DFT results

BaCoIrGe2 (space group I-4m2) | GGA-PBEsol | density 8.97 g/cm3 | DOS at EF 0.28 per eV per atom